Task: estimate the HSE06-D3(BJ)//r2SCAN+rVV10 result for the reaction O-H* + MoCl5 → O-MoCl4* + HCl at a full inhibitor layer of phenol (bound by phenol + OH* → C6H5O* + H2O; 3.6 per nm²) on amorphous Al2O3 with 7.2 OH per nm² (1.11 nm² cell) (remark: not checked against measurements; its electronic state is in doubt; one patch of a glass that a learned potential made; the slab has a lower form).
Answer: energy of the adsorbed products relative to the separated reactants 1.55 eV and reaction energy between isolated reactants and isolated products -0.04 eV

Q: What does ωB97M-V/SMD//B3LYP-D4 with 12 explicit outer waters give for [Hf(SO4)2(H2O)4](aq) (dodecahedral, singlet, ligand bound by 4 sulfuryl O; ligand, in any protonation state: sulfate)?
A: The total intrinsic atomic orbital (IAO) charge on the outer waters is 0.32 e.

Task: estimate the B3LYP-D4/C-PCM with no outer waters result for the monocation [Pb(C3H4N2)(OH)(H2O)2]⁺ in water solution (seesaw, singlet, ligand bound by 1 ring N, protonated at ring N; ligand, in any protonation state: imidazole).
Answer: O–H bond length of the H with the most positive partial charge 0.971 angstrom, zero-point vibrational energy (ZPVE) 344.4 kJ mol⁻¹ and coordination number of lead 4

Q: What does HSE06 on r2SCAN geometries give for an In atom (bonded to 5 O at 2.06 to 2.30 Å) in amorphous InGaZnO4 (cooled at 3 K/ps) (defect-free, quenched sample 2) (remark: such values missed their lab check, which had only other elements; a learned potential made the glass)?
A: The quadrupole coupling constant C_Q of ¹¹⁵In is -296 MHz.

Q: What does GGA-PBEsol give for oxygen-deficient ferroelectric o-phase HfO2 (Pca2_1), uncompensated, O-site vacancy fraction 1.56% (pseudomorphic to the polar phase's (111) plane biaxially strained by 0%, adopting its own minimum-energy orientation, Hf32O63 cell) (remark: not checked against measurements)?
A: The shortest edge length of the pseudo-cubic unit cell is 5.017 angstrom, the middle pseudocubic lattice parameter is 5.034 angstrom and the longest pseudocubic lattice parameter is 5.225 angstrom.

Q: What does PBE0-D3(BJ) give for the gas-phase reaction Co(CO)2(NO)(OH2) → Co(CO)2(NO) + H2O?
A: The Co-O bond length to the leaving ligand in the reactant is 2.172 angstrom, the total Wiberg-Mayer bond order to the leaving ligand is 0.14, the inverse compliance constant of the breaking bond is 58 N/m, the Bader charge of the leaving ligand in the reactant is 0.05 e and the bond snapping energy (electronic, unrelaxed fragments) is 62 kJ mol⁻¹.

Q: What does r2SCAN+rVV10 give for Mg-doped polar orthorhombic HfO2 (Pca2₁) with Mg on 3.12% of cation sites and charge-compensating vacancies on 1.56% of O sites (coherent with the (001) plane of the polar phase at 0% biaxial strain, in its own most stable orientation, one SQS supercell (Hf31MgO63))?
A: The cell volume normalized per cation site is 33.10 Å³ and the (σxx + σyy)/2 with z along the plane normal, tensile positive is 0.0 GPa.

Task: estimate the PBE0-D3(BJ) result for gaseous Li(hfac) (hfac: hexafluoroacetylacetonato).
Answer: Li-O bond distance, center to ligand 1.794 angstrom, intrinsic atomic orbital charge on the central Li 0.88 e and net Bader charge on the Li center 0.92 e

Task: estimate the ωB97M-V//PBE0-D3(BJ) result for the gas-phase reaction ScCl3(NHMe2) → ScCl3 + HNMe2 (remark: not checked against measurements).
Answer: BDE_298 173.5 kJ mol⁻¹, free energy change ΔG for the reaction at 298 K, 1 bar 126 kJ mol⁻¹, free energy change ΔG for the reaction at 500 K, 1 bar 92 kJ mol⁻¹ and free energy change ΔG for the reaction at 700 K, 1 bar 60 kJ mol⁻¹

Q: What does r2SCAN+rVV10//rev-vdW-DF2 give for the reaction Ir(acac)(CO)2* + O* → Ir(CH3C(O)CC(CH3)O)(CO)2* + OH* on Ir(211) (acac: acetylacetonate) (remark: this method puts whole depositions too far uphill)?
A: The reaction energy E_rxn, non-interacting separate adsorbates is -0.16 eV.

Q: What does LAK on r2SCAN geometries give for aluminum-doped SiGe (F-43m) with a dopant concentration of 3.7×10²⁰ atoms/cm³ (1.56% of the germanium replaced) (periodically doped ordered alloy, neutral impurities, r2SCAN cell parameters from before doping, excluding SOC) (remark: not checked against measurements)?
A: The hole–dopant scattering potential (rms matrix element × cell volume) for states 0.49 Å⁻¹ apart and 0.26 eV from the band edge is 47 eV Å³.

Q: What does PBE0-D3(BJ)//ωB97X-D3(BJ) give for the gas-phase dissociative electron attachment e⁻ + MoCl3(OtBu) → MoCl3⁻ + OtBu (remark: not checked against measurements)?
A: The thermochemical onset at 0 K is 1.01 eV.

Q: What does rev-vdW-DF2 give for Rh(cyclo[CH2CH2CHCHCH2CHCHCH]) adsorbed on Rh(111) precovered with 4.0 N per nm² (supercell area of 1.01 nm²)?
A: The q_Bader(ads) is 0.64 e, the change in work function due to adsorption is -1.69 eV and the highest adsorbate normal-mode frequency (harmonic approximation) is 3058 cm⁻¹.

Q: What does r2SCAN+rVV10 on rescaled rev-vdW-DF2 geometries give for the Sn_Si defect 3.0 Å beneath the Co/Si-terminated (100) surface of CoSi (remark: the same calculation in rev-vdW-DF2 missed its lab check on pure metals; the slab may have a lower magnetic state)?
A: The segregation energy ΔE_seg referenced to a like site 4.4 Å beneath the surface (negative values favour this site) is -0.13 eV.

Task: estimate the scalar-relativistic r2SCAN result for an isolated neutral Cl–Mn atom pair (lowest electronic state found, unrestricted calculation).
Answer: expectation value of the total spin-squared operator S² at r = 0.5 Å 0.00, expectation value of the total spin-squared operator S² at r = 0.6 Å 0.00, expectation value of the total spin-squared operator S² at r = 0.7 Å 2.01, expectation value of the total spin-squared operator S² at r = 0.8 Å 2.01, expectation value of the total spin-squared operator S² at r = 0.9 Å 2.01 and expectation value of the total spin-squared operator S² at r = 1 Å 6.00

Task: estimate the optB88-vdW//rev-vdW-DF2 result for the reaction Ti(CH3)(Cp)* → Ti(Cp)* + CH3* on Si-terminated C49-TiSi2(021) (axes a < c < b) (remark: this method puts whole depositions too far uphill).
Answer: reaction energy E_rxn, non-interacting separate adsorbates -1.23 eV